Calculated properties

Q: What does SCAN give for WC-type tantalum monocarbide?
A: The ΔE_f is -0.20 eV per atom.
As measured, TaC (Fm-3m) has a formation enthalpy of -35 kcal/mol (298 K).